Calculated properties

| Compound | System | Functional | Remark | Result |
|---|---|---|---|---|
| Mo(110) with its terrace covered by 3.6 F per nm² | etch step *MoF + *F → MoF2(g) (the Mo is an adatom, and takes F from the terrace), 1.12 nm² supercell | transition-state theory on rev-vdW-DF2//r2SCAN+rVV10 | not checked against measurements; a higher saddle may lie on the way; the products lie above the transition state | log10[k(25 °C)/s⁻¹] for crossing the barrier 0.1; log10[k(250 °C)/s⁻¹] for crossing the barrier 5.3; log10[k(600 °C)/s⁻¹] for crossing the barrier 8.1 |
| α-cristobalite SiO2(101) with single silanols (one OH per surface Si) at 4.9 per nm² | reaction O-H* + InMe3 → O-InMe2* + CH4 (first ligand exchange), 1.63 nm² supercell | transition-state theory on rev-vdW-DF2//r2SCAN+rVV10 | r2SCAN+rVV10 missed its lab check on barriers | log10 of the surface reaction rate constant in s⁻¹, starting from the adsorbed state, at 300 °C 8.0; log10 of the surface reaction rate constant in s⁻¹, starting from the adsorbed state, at 400 °C 8.6 |
| Si(001)-(2×1):H surface with SB steps of the rebonded type, bare only at the reaction site | reaction SiH2Cl2(g) → SiHCl2* + H* (dissociative adsorption) at the two atoms of the upper terrace's last dimer (bare Si and bare Si), 4.73 nm² supercell | transition-state theory on rev-vdW-DF2//r2SCAN+rVV10 | r2SCAN+rVV10 missed its lab check on barriers | log10 of the surface reaction rate constant in s⁻¹, starting from the adsorbed state, at 800 °C 10.4 |
| Cu(111) clean surface | reaction MoO2Cl* → MoO2* + Cl* (further dissociation; following MoO2Cl2 → MoO2Cl* + Cl*; the grafted Mo is bonded to three Cu of the surface), 0.88 nm² supercell | transition-state theory on RPBE//r2SCAN+rVV10 | not checked against measurements | lg(k/s⁻¹) at 100 °C -3.9; lg(k/s⁻¹) at 200 °C -0.3; lg(k/s⁻¹) at 300 °C 2.0; lg(k/s⁻¹) at 400 °C 3.7 |
| clean Si0.5Ge0.5(001)-2×1, strained to the lattice of Si (−2.0%) | reaction SiH4(g) → SiH3* + H* (dissociative adsorption) at the two atoms of one dimer (bare Si and bare Si), 2.36 nm² cell | transition-state theory on HSE06-D3(BJ)//r2SCAN+rVV10 | r2SCAN+rVV10 missed its lab check on barriers; one random arrangement of the alloy | log10 of the surface reaction rate constant in s⁻¹, starting from the adsorbed state, at 800 °C 10.1; log10 of the surface reaction rate constant in s⁻¹, starting from the adsorbed state, at 1000 °C 10.5 |
| (OH + H)/GaN(10-10) (1 OH per top Ga site, 1 H per top N site) | etch step *Ga + *OH + HBr(g) → *Ga-Br + H2O(g) (HBr turning OH into H2O), cell area 0.99 nm² | transition-state theory on RPBE//r2SCAN+rVV10 | not checked against measurements; a higher saddle may lie on the way; the saddle covers only a later part of the step | log10 of the barrier-crossing rate constant in s⁻¹ from the path's initial state at 25 °C 5.6; log10 of the barrier-crossing rate constant in s⁻¹ from the path's initial state at 250 °C 8.7 |
| bare α-Al2O3(0001) | ligand transfer O* + NbCl5 → O-NbCl4* + Cl*, which hands Cl to a top Al atom (originally bonded to 3 O), 1.37 nm² cell | transition-state theory on r2SCAN+rVV10 | not checked against measurements; a higher saddle may lie on the way | log10 of the surface reaction rate constant in s⁻¹ at 150 °C, from the adsorbed state 11.8; log10 of the surface reaction rate constant in s⁻¹ at 250 °C, from the adsorbed state 12.0; log10 of the surface reaction rate constant in s⁻¹ at 350 °C, from the adsorbed state 12.1 |
| NH2/NH-terminated β-Si3N4(0001) (6.0 NH2 nm⁻², 6.0 NH nm⁻²) | reaction N-ZrCl3* + NH3 → N-ZrCl2(NH2)* + HCl (co-reactant's ligand exchange; following N-H* + ZrCl4 → N-ZrCl3* + HCl; the grafted Zr is bonded to one N and three NH2 of the surface), 1.50 nm² supercell | transition-state theory on ωB97M-V//r2SCAN+rVV10 | r2SCAN+rVV10 missed its lab check on barriers; the products lie above the transition state; the saddle may be that of another motion | log10 of the surface reaction rate constant in s⁻¹, starting from the adsorbed state, at 300 °C 1.7; log10 of the surface reaction rate constant in s⁻¹, starting from the adsorbed state, at 400 °C 3.4 |
| Si(001)-(2×1):H with one Sb atom immediately below the reaction site, which is itself not part of the H coverage | reaction Cl* + H* → HCl(g) (recombinative desorption) at the two atoms of one dimer (Si-Cl and Si-H), 2.36 nm² supercell | transition-state theory on RPBE//r2SCAN+rVV10 | r2SCAN+rVV10 missed its lab check on barriers | lg(k/s⁻¹) at 400 °C -0.3; lg(k/s⁻¹) at 600 °C 2.9; lg(k/s⁻¹) at 800 °C 5.0; lg(k/s⁻¹) at 1000 °C 6.3 |
| adsorbate-free rutile-type TiO2(110) | etch step *OH + *OH → *O + H2O(g) (H2O forming from OH and a neighbouring OH; once the site has reacted with 2 HF), 1.15 nm² supercell | transition-state theory on RPBE//r2SCAN+rVV10 | not checked against measurements; sensitive to the slab's thickness; the initial surface may have a lower form; the products lie above the transition state | log10[k(25 °C)/s⁻¹] for crossing the barrier -4.2; log10[k(250 °C)/s⁻¹] for crossing the barrier 3.2; log10[k(600 °C)/s⁻¹] for crossing the barrier 7.1 |
| Ru(0001) with its terrace covered by 1.0 F per nm² | etch step *RuOF2 + *F → RuOF3(g) (the Ru is an adatom, and takes F from the terrace), 1.01 nm² supercell | transition-state theory on rev-vdW-DF2//r2SCAN+rVV10 | not checked against measurements; a structure isn't fully relaxed; its electronic state is in doubt; the products lie above the transition state | log10[k(25 °C)/s⁻¹] for crossing the barrier 2.7; log10[k(250 °C)/s⁻¹] for crossing the barrier 6.8; log10[k(600 °C)/s⁻¹] for crossing the barrier 9.0 |
| clean Ge(001)-2×1 | reaction BH3(g) → BH2* + H* (dissociative adsorption; BH2 goes to the Sn atom and H to the Ge atom) at the two atoms of one dimer (bare Ge and bare Sn), 2.56 nm² cell | transition-state theory on RPBE//r2SCAN+rVV10 | r2SCAN+rVV10 missed its lab check on barriers; the adsorbed state is at another site | log10 of the surface reaction rate constant in s⁻¹, starting from the adsorbed state, at 300 °C 9.2; log10 of the surface reaction rate constant in s⁻¹, starting from the adsorbed state, at 400 °C 9.8; log10 of the surface reaction rate constant in s⁻¹, starting from the adsorbed state, at 500 °C 10.3 |
| 4H-SiC (000-1) surface with all dangling bonds capped by H | reaction SiH2(g) + H* → SiH3* (insertion in a surface bond) at a surface C atom, 0.98 nm² supercell | transition-state theory on r2SCAN+rVV10 | not checked against measurements | log10 of the surface reaction rate constant in s⁻¹, starting from the adsorbed state, at 1100 °C 10.4; log10 of the surface reaction rate constant in s⁻¹, starting from the adsorbed state, at 1350 °C 10.7 |
| H/Ge(001)-(2×1), H-covered everywhere but the reaction site | reaction CH3* + H* → CH4(g) (recombinative desorption) at the two atoms of one dimer (Ge-CH3 and Ge-H), 2.56 nm² supercell | transition-state theory on RPBE//r2SCAN+rVV10 | r2SCAN+rVV10 missed its lab check on barriers | lg(k/s⁻¹) at 300 °C -5.1; lg(k/s⁻¹) at 400 °C -2.3; lg(k/s⁻¹) at 500 °C -0.2 |
| (100) HfF4 with one additional HfF4 unit | ligand transfer F* + Si(CH3)4 → CH3* + SiF(CH3)3, which hands CH3 to the added Hf atom (originally bonded to 6 F), 1.52 nm² supercell | transition-state theory on HSE06-D3(BJ)//r2SCAN+rVV10 | r2SCAN+rVV10 missed its lab check on barriers | log10 of the surface reaction rate constant in s⁻¹ at 150 °C, from the adsorbed state -6.2; log10 of the surface reaction rate constant in s⁻¹ at 250 °C, from the adsorbed state -2.7; log10 of the surface reaction rate constant in s⁻¹ at 350 °C, from the adsorbed state -0.3 |